Computed values

Compound & Space group & Case & Method & Density of states within about 0.4 eV of the Fermi level [states/eV per atom] \\
\hline
PdRh3Y4 & No. 123 & neutral Rh_{Pd}, 32-atom supercell & optB88-vdW & 0.514 \\